triclinic PuCsGeS4 (P-1, triclinic) by r2SCAN+rVV10 → net magnetic moment 0.71 μB per atom
hexagonal CrSc6Sb2 (P-62m, hexagonal) by r²SCAN → net magnetic moment 0.11 μB per atom
hexagonal FePO4 (iron phosphate) (P6422, hexagonal) by r2SCAN+U → net magnetic moment 0.00 μB per atom
AgReCl4 (P-1) by r2SCAN+rVV10 → net magnetic moment 0.00 μB per atom
orthorhombic Ce2RbBr7 (Cmmm, orthorhombic) by r2SCAN+U → net magnetic moment 0.00 μB per atom
PbNpBr6 (R-3) by r2SCAN+rVV10 → net magnetic moment 0.38 μB per atom
CrSb2S4Br (C2/m) by r2SCAN+rVV10 → net magnetic moment 0.00 μB per atom
orthorhombic Pd14NiTe (Amm2, orthorhombic) by r²SCAN → net magnetic moment 0.24 μB per atom
hexagonal Al12Rh4Eu3 (P63/mmc, hexagonal) by r²SCAN → net magnetic moment 1.14 μB per atom
LaNi2Rh (R-3m) by r²SCAN → net magnetic moment 0.00 μB per atom
monoclinic CuCaO2 (P21/c, monoclinic) by r²SCAN → net magnetic moment 0.00 μB per atom
ScFeRuSi2 (I-4m2) by r²SCAN → net magnetic moment 0.00 μB per atom